Within DFT-r2SCAN, Al2 In1 P2 Sb1 [Cm, monoclinic] (remark: doubtful) is found to have a conduction-band effective mass of 0.35 m₀.
PbHg2MgTeS3 [P1] was studied in DFT-r2SCAN (remark: doubtful), where its conduction-band effective mass equals 0.42 m₀.
Within DFT-PBEsol, Ba2Ca2P2O [I4/mmm] is found to have a conduction-band effective mass of 0.16 m₀.
Within DFT-PBEsol, Br1 Cs2 I3 Mg1 [Immm, orthorhombic] is found to have a conduction-band effective mass of 0.40 m₀.
Within TM, ordered K0.5Li0.5NbO3 [R3, rhombohedral] is found to have a conduction-band effective mass of 1.47 m₀.
Within DFT (LDA), ordered BaAs2.25P0.75 [P1, triclinic] is found to have a conduction-band effective mass of 0.63 m₀.
Within TASK, N4 Sc2 Sn1 Zn1 [Pm, monoclinic] is found to have a conduction-band effective mass of 0.24 m₀.
Within DFT-PBEsol, ordered K1.5Rb0.5Sn0.5Ge0.5As2 [P1, triclinic] is found to have a conduction-band effective mass of 0.16 m₀.